Mg$_2$MnN$_3$ [Cmc2$_1$, #36]; r2SCAN; volume: 11.7 Å³/atom
antiperovskite CoNi$_3$N; r2SCAN; volume: 10.2 Å³/atom